DFT results

* Sc11Ni4Al9 (space group Cmmm): r²SCAN mass density 3.75 g/cc, energy relative to competing phases -30 meV/atom, cohesive energy per atom 4.54 eV atom⁻¹, DOS at the Fermi level 0.47 per eV per atom